MgZn3S2Se2 (P3m1), neutral Va(S) (next to 3 Mg and 1 Zn), relative to the pure elements, supercell of 32 atoms; PET-OMAD-S (machine-learned potential); formation energy: 3.80 eV
InAl3N4 (P3m1), neutral Va(In), relative to the pure elements, supercell of 32 atoms; PBE; formation energy: 5.00 eV